DFT results

Q: What does PET-OMat-S (machine-learned potential) give for TaNiCo4 in F-43m?
A: The enthalpy of formation is -0.1 eV per atom.

Task: estimate the hybrid DFT (HSE06) result for TaMo2Pt in P42/mmc (remark: doubtful: it includes the strain energy of another functional's geometry).
Answer: enthalpy of formation -0.2 eV per atom

Task: estimate the PET-OMat-S (machine-learned potential) result for Au3Al2GaSe6 in C2/m.
Answer: enthalpy of formation -0.4 eV per atom

In experiments on CdO (monteponite, Fm-3m), the formation enthalpy is -61.7 kcal/mol (298 K).
Task: estimate the hybrid DFT (HSE06) result for CdO (cadmium oxide) in R3m (remark: doubtful: it includes the strain energy of another functional's geometry).
Answer: enthalpy of formation -1.0 eV per atom

Task: estimate the DFT (PBEsol) result for Be2Hg4TeSe5 in Cm.
Answer: enthalpy of formation -0.3 eV per atom

Task: estimate the DFT (LDA) result for HfAuAl in P-6m2.
Answer: enthalpy of formation -0.6 eV per atom

Task: estimate the hybrid DFT (HSE06) result for SrNbO2 in R-3m.
Answer: enthalpy of formation -1.9 eV per atom

Task: estimate the rev-vdW-DF2 result for ZnIn2 in Cmmm (remark: doubtful: it includes the strain energy of another functional's geometry).
Answer: enthalpy of formation 0.1 eV per atom

Q: What does DFT (LDA) give for ScGaN2 in P4/nmm?
A: The enthalpy of formation is -1.3 eV per atom.

Q: What does DFT (r2SCAN) give for LaLuCo2Si2 in Imma?
A: The enthalpy of formation is -0.7 eV per atom.

Q: What does hybrid DFT (HSE06) give for Zn6SeTe5 in P-4m2 (remark: doubtful: it includes the strain energy of another functional's geometry)?
A: The enthalpy of formation is -0.6 eV per atom.

Task: estimate the PET-MAD-S 1.6+D3(BJ) (machine-learned potential) result for Al4SeS5 in Cm.
Answer: enthalpy of formation -1.3 eV per atom